Crystal & Symmetry & Method & Remark & Result \\
\hline
Nd4FeOS6 & P63mc & r²SCAN & 4f levels left out & convex hull distance ΔE$_{hull}$ 37 meV per atom; crystallographic density D$_{x}$ 5.50 g/cm³; net magnetic moment excluding 4f moments 4 μB per formula unit \\
Sr2La2MgMnO8 & C2/m & r2SCAN+U & - & unsigned quadrupole coupling constant (QCC) of Mn 37.0 MHz; Mn NQR frequency ν$_{NQR}$ (highest line) 10.4 MHz \\
Ba$_{2}$CoGa$_{6}$Ir & R$\bar{3}$m, rhombohedral & r²SCAN & - & shortest Co–Ga bond length 2.35 Å; shortest Ir–Ga bond length 2.47 Å; shortest Ba–Ga bond length 3.41 Å \\
ordered Sn$_{0.5}$Ge$_{0.5}$Se & P2$_{1}$/m, monoclinic & r2SCAN+rVV10 & - & incompressibility 29 GPa \\
Ag$_{2}$S$_{2}$SeTe & Cmc2$_{1}$, orthorhombic & r2SCAN+rVV10 & - & effective mass of electrons along the crystallographic c axis 0.76 m0; electron effective mass m$_{e}$* along the a direction 1.4 m0; conduction-band effective mass along b 1.4 m0 \\
FeGeNi$_{6}$ & P4/mmm, tetragonal & r²SCAN & metallic, and in good metals electrons carry most of the heat & Pugh ratio (K/G) 2.12; longitudinal sound velocity v$_{L}$ 6.14 km/s; shear sound velocity 3.31 km/s; average sound velocity 3.69 km/s; Debye temperature 494 K; minimum phonon thermal conductivity 1.4 W m⁻¹ K⁻¹ \\
Bi$_{2}$Se$_{4}$Sr & Cmcm, orthorhombic & r2SCAN+rVV10 & - & G-modulus 22.4 GPa; modulus of elasticity 59.1 GPa; Poisson's ratio 0.32; crystallographic density D$_{x}$ 6.66 g/cm³; B 53.9 GPa; elastic anisotropy (universal index) 0.70 \\
Na$_{4}$O$_{5}$Re & P$\bar{1}$, triclinic & r²SCAN & - & saturation magnetic polarisation J$_{s}$ 0.099 T \\
GaTeF & Pm & r2SCAN+rVV10 & - & E$_{f}$ -1.41 eV/atom \\
BaCr$_{2}$O$_{8}$Pa & P$\bar{1}$, triclinic & r2SCAN+U & - & convex hull distance ΔE$_{hull}$ 196 meV per atom; crystallographic density D$_{x}$ 4.72 g/cm³; formation energy with SOC -2.721 eV/atom \\
SrPdAgSb2 & P4/nmm & r²SCAN & - & absorption cross section per unit volume of a small sphere in water from 400 to 700 nm 20 μm²/μm³; absorption cross section per unit volume of a small sphere in water from 700 to 1350 nm 9.3 μm²/μm³ \\
Mg$_{2}$Ni$_{3}$Zn & R$\bar{3}$m, rhombohedral & r²SCAN & metallic, and in good metals electrons carry most of the heat & Pugh ratio (K/G) 2.32; longitudinal sound velocity v$_{L}$ 5.68 km/s; shear sound velocity 2.97 km/s; average sound velocity 3.32 km/s; Debye temperature 416 K; minimum phonon thermal conductivity 1.1 W m⁻¹ K⁻¹ \\